Computed values

We ran HSE06+D3 on W2ZrS5Te [Cm] and found that its D_calc is 6.531 g cm⁻³, its mean nearest-neighbor separation is 2.447 Å, its cell length a is 16.14 Å, its lattice parameter b is 3.319 Å, its unit cell dimension c is 7.705 Å and its β (conventional cell) is 113.1 °.
When MgPb₃Se₂Te₂ [Cmm2, #35] is calculated with r²SCAN, the D_calc is 6.964 g cm⁻³, the mean nearest-neighbor separation is 2.832 Å, the cell length a is 8.909 Å, the lattice parameter b is 12.12 Å, the unit cell dimension c is 4.679 Å and the mean Pb-site bond distance (CN = 4) is 3.126 Å.
We ran PBEsol on Au₄Si [P4/nmm, #129] and found that its D_calc is 15.70 g cm⁻³, its mean nearest-neighbor separation is 2.613 Å, its cell length a is 4.185 Å, its unit cell dimension c is 9.857 Å and its mean radius of the first coordination shell around the gold site is 2.772 Å.
When TiGe₃ [Cmcm, #63] is calculated with r²SCAN, the D_calc is 6.582 g cm⁻³, the mean nearest-neighbor separation is 2.559 Å, the cell length a is 3.742 Å, the lattice parameter b is 19.00 Å, the unit cell dimension c is 3.771 Å and the mean Ti-site bond distance (CN = 10) is 2.792 Å.
We ran r²SCAN on Sc₂Pt₂Al [Immm, #71] and found that its D_calc is 9.245 g cm⁻³, its mean nearest-neighbor separation is 2.637 Å, its cell length a is 4.224 Å, its lattice parameter b is 5.494 Å, its unit cell dimension c is 7.848 Å and its mean Pt-site bond distance (CN = 10) is 2.787 Å.
When C₄H₄TlI₃N₂ [P-1, #2] is calculated with r2SCAN+D3(BJ), the D_calc is 3.805 g cm⁻³, the mean nearest-neighbor separation is 1.571 Å, the cell length a is 7.410 Å, the lattice parameter b is 9.516 Å, the unit cell dimension c is 9.618 Å and the mean radius of the first coordination shell around the thallium site is 2.420 Å.
When LuNbO₄ [I4₁/amd, #141] is calculated with HSE06, the D_calc is 6.496 g cm⁻³, the mean nearest-neighbor separation is 1.900 Å, the cell length a is 7.166 Å, the unit cell dimension c is 6.609 Å and the mean Nb-site bond distance (CN = 4) is 1.831 Å.
We ran PBEsol on RhLi₇ [Fm-3m, #225] and found that its D_calc is 2.073 g cm⁻³.
We ran r²SCAN on In₃Al₂N₂As₃ [Imm2, #44] and found that its D_calc is 5.335 g cm⁻³, its mean nearest-neighbor separation is 2.321 Å, its cell length a is 3.847 Å, its lattice parameter b is 3.947 Å, its unit cell dimension c is 26.70 Å and its mean N-site bond distance (CN = 4) is 2.193 Å.
We ran PBEsol on Gd₂Ni₈SnGe [Immm, #71] and found that its D_calc is 9.471 g cm⁻³, its mean nearest-neighbor separation is 2.473 Å, its cell length a is 4.976 Å, its lattice parameter b is 8.065 Å, its unit cell dimension c is 8.523 Å and its mean Sn-site bond distance (CN = 8) is 2.538 Å.
We ran r²SCAN on Zr₃GaC [Pm-3m, #221] and found that its D_calc is 6.484 g cm⁻³, its mean nearest-neighbor separation is 2.435 Å, its cell length a is 4.498 Å and its mean Zr-site bond distance (CN = 2) is 2.249 Å.
When Ag₂InBr₅ [Cmcm, #63] is calculated with PBEsol, the D_calc is 5.002 g cm⁻³, the mean nearest-neighbor separation is 2.659 Å, the cell length a is 5.629 Å, the lattice parameter b is 13.34 Å, the unit cell dimension c is 12.91 Å and the mean radius of the first coordination shell around the bromine site is 2.774 Å.
We ran r²SCAN on Ba₂ScBiSn₂O₉ [Cmmm, #65] and found that its D_calc is 7.257 g cm⁻³, its mean nearest-neighbor separation is 2.191 Å, its cell length a is 5.822 Å, its lattice parameter b is 17.37 Å, its unit cell dimension c is 4.117 Å and its mean Sn-site bond distance (CN = 6) is 2.049 Å.
When C7H3F2As [P21/m] is calculated with r2SCAN+D3(BJ), the D_calc is 1.923 g cm⁻³, the mean nearest-neighbor separation is 1.256 Å, the cell length a is 3.867 Å, the lattice parameter b is 7.632 Å, the unit cell dimension c is 11.71 Å and the mean radius of the first coordination shell around the arsenic site is 1.658 Å.
We ran r²SCAN on Cr4Mo3 [C2/m] and found that its D_calc is 8.858 g cm⁻³, its mean nearest-neighbor separation is 2.551 Å, its cell length a is 8.942 Å, its lattice parameter b is 4.211 Å, its unit cell dimension c is 4.963 Å and its β (conventional cell) is 96.00 °.
We ran PBEsol on MnBBiO [Pmc2₁, #26] and found that its D_calc is 7.116 g cm⁻³, its mean nearest-neighbor separation is 1.931 Å, its cell length a is 3.304 Å, its lattice parameter b is 9.370 Å, its unit cell dimension c is 4.383 Å and its mean Bi-site bond distance (CN = 5) is 2.659 Å.
When HfTi₂Al₂N₅ [R-3m, #166] is calculated with r²SCAN, the D_calc is 6.964 g cm⁻³, the mean nearest-neighbor separation is 2.075 Å, the cell length a is 2.979 Å, the unit cell dimension c is 37.06 Å and the mean Al-site bond distance (CN = 6) is 2.054 Å.
We ran r²SCAN on Ba3S [Cmme] and found that its D_calc is 4.064 g cm⁻³, its mean nearest-neighbor separation is 3.401 Å, its cell length a is 7.798 Å, its lattice parameter b is 22.95 Å, its unit cell dimension c is 4.054 Å and its mean S-site bond distance (CN = 4) is 3.183 Å.
When VZr₃S₇Se [P3m1, #156] is calculated with rVV10, the D_calc is 3.917 g cm⁻³, the mean nearest-neighbor separation is 2.556 Å, the cell length a is 3.640 Å, the unit cell dimension c is 23.20 Å and the mean Zr-site bond distance (CN = 6) is 2.595 Å.
We ran HSE06+D3 on C10H12P2O4 [P-1] and found that its D_calc is 1.417 g cm⁻³, its mean nearest-neighbor separation is 1.213 Å, its cell length a is 5.577 Å, its lattice parameter b is 6.328 Å, its unit cell dimension c is 8.985 Å and its mean P-site bond distance (CN = 2) is 1.409 Å.
We ran r²SCAN on Ti₂TaAlIr₄Ru₈ [Fmm2, #42] and found that its D_calc is 13.71 g cm⁻³, its mean nearest-neighbor separation is 2.669 Å, its cell length a is 7.687 Å, its lattice parameter b is 7.707 Å, its unit cell dimension c is 15.38 Å and its mean Ru-site bond distance (CN = 12) is 2.720 Å.
When GdAsSO₂ [Cm, #8] is calculated with PBEsol, the D_calc is 5.751 g cm⁻³, the mean nearest-neighbor separation is 2.015 Å, the cell length a is 8.505 Å, the lattice parameter b is 9.004 Å, the unit cell dimension c is 4.470 Å and the β (conventional cell) is 92.05 °.
We ran r²SCAN on TiTaNi₅Pt [Pmm2, #25] and found that its D_calc is 12.00 g cm⁻³, its mean nearest-neighbor separation is 2.555 Å, its cell length a is 3.673 Å, its lattice parameter b is 3.694 Å, its unit cell dimension c is 7.318 Å and its mean Ni-site bond distance (CN = 12) is 2.593 Å.
We ran PBEsol on LuF3 [Pm-3m] and found that its D_calc is 4.960 g cm⁻³, its mean nearest-neighbor separation is 2.133 Å, its cell length a is 4.266 Å and its mean Lu-site bond distance (CN = 6) is 2.133 Å. When LuF3 (Pnma) is measured, the density is 8.33 g/cm³ (given as specific gravity).